DFT results

VTaC$_{2}$ (space group P4/mmm), tungsten-on-vanadium substitution, W doping level: 12.5% | r²SCAN | N(E) within ~0.4 eV of E$_{F}$: 0.466 states/eV per atom
PtIn$_{2}$ (space group Fm$\bar{3}$m), tin-on-indium substitution, 1-in-16 replacement | r²SCAN | N(E) within ~0.4 eV of E$_{F}$: 0.401 states/eV per atom
TaNb$_{4}$N$_{5}$ (space group Amm2), fluorine-on-nitrogen substitution (site 3 of 5), F doping level: 20% | GGA-PBE | N(E) within ~0.4 eV of E$_{F}$: 0.323 states/eV per atom
C16 Zr$_{2}$Rh | GGA-PBEsol | N(E) within ~0.4 eV of E$_{F}$: 1.240 states/eV per atom
MnB$_{2}$ (space group P6/mmm), neutral hydrogen interstitial, 24-site supercell | r²SCAN | N(E) within ~0.4 eV of E$_{F}$: 0.195 states/eV per atom | total magnetic moment per cell: 0.067 μB | largest local magnetic moment (spin contribution): 2.783 μB
MnFeNi (space group P3m1), cobalt-on-nickel substitution, Co doping level: 11.1% | GGA-PBEsol | N(E) within ~0.4 eV of E$_{F}$: 1.414 states/eV per atom | spin polarisation near the Fermi level: -1.76 % | total magnetic moment per cell: 0.519 μB | largest local magnetic moment (spin contribution): 0.532 μB
In4NSb3 (space group P-4m2) | SCAN | N(E) within ~0.4 eV of E$_{F}$: 0.170 states/eV per atom
face-centered cubic In, substitutional mercury, 1-in-27 replacement | GGA-PBE | N(E) within ~0.4 eV of E$_{F}$: 0.428 states/eV per atom